Computed values

OH-terminated m-ZrO2(001) (7.5 bridging OH nm⁻²), surface O atom (bonded to 2 Zr, and to Hf of the adsorbate; 0.7 Å below the adsorbate-free surface's top heavy atom) beside the adsorbed product of the step O-H* + HfCl4 → O-HfCl3* + HCl, areal coverage of 0.93 per square nanometer by r²SCAN+rVV10 (remark: the product may have lower forms) → min. O-Zr bond distance 2.10 angstrom, largest bonded O–Zr distance 2.18 angstrom, surface–adsorbate O–Hf bond length 2.09 angstrom